DFT results

Task: estimate the rVV10 result for Nb2O11W2 [No. 166].
Answer: arithmetic mean of the Voigt and Reuss shear moduli 24.46 GPa, polycrystalline Young's modulus (Hill) 63.61 GPa, elastic modulus C11 144.7 GPa, elastic modulus C12 73.72 GPa and elastic modulus C13 31.54 GPa

Q: What does DFT (r2SCAN) give for Fe2Pt [No. 65]?
A: The D(E) averaged from about 0.2 eV below to about 0.2 eV above EF is 0.622 states/eV per atom, the spin polarization near the Fermi level is -59.95 % and the maximum atom-resolved spin moment is 3.164 Bohr magnetons.